First-principles data

orthorhombic Mn<sub>2</sub>NbB<sub>4</sub> in Immm | MS-B86bl (remark: doubtful: it includes the strain energy of another functional's geometry) | formation energy -0.6 eV per atom
orthorhombic Ta<sub>2</sub>O<sub>5</sub> in Cmmm, started as Cmmm | TPSS | formation energy -2.8 eV per atom [observed: Ta2O5 (phase not stated): formation enthalpy = -489 kcal/mol (298 K)]
orthorhombic Ti<sub>3</sub>V<sub>2</sub>Mn<sub>3</sub> in Immm | MACE-MPA-0 (machine-learned potential) | formation energy -0.3 eV per atom
orthorhombic Nb<sub>2</sub>CrSi<sub>6</sub> in C222 | DFT-PBEsol | formation energy -0.5 eV per atom
CaCdMn8As4 in P2/m | MACE-MPA-0 (machine-learned potential) (remark: doubtful: it relaxed to a cell whose proportions differ from the given one's by over 8%) | formation energy -0.2 eV per atom
orthorhombic Ta<sub>2</sub>Nb<sub>2</sub>Ni<sub>5</sub> in Immm | PET-OMat-S (machine-learned potential) | formation energy -0.1 eV per atom
rhombohedral SnCd<sub>3</sub>SeTe<sub>3</sub> in R3m | DFT-PBEsol | formation energy -0.3 eV per atom
tetragonal CrCo<sub>2</sub>Ir<sub>2</sub>ZnGa<sub>2</sub> in P4mm | BEEF-vdW | formation energy -0.2 eV per atom
rhombohedral ordered CrTa<sub>0.5</sub>Nb<sub>0.5</sub>C<sub>2</sub> in R3m, R3m order with 30% unlike pairs | DFT-PBEsol | formation energy -0.2 eV per atom
trigonal InTe<sub>2</sub> in P-3m1 | MS-B86bl (remark: doubtful: it includes the strain energy of another functional's geometry) | formation energy -0.1 eV per atom
tetragonal ordered Ge<sub>0.25</sub>Si<sub>0.75</sub> in P-4m2 | r²SCAN+SOC (remark: doubtful: it includes the strain energy of another functional's geometry) | formation energy 0.0 eV per atom
trigonal ZnMg<sub>2</sub>S<sub>3</sub> in P3m1 | DFT (LDA) | formation energy -1.3 eV per atom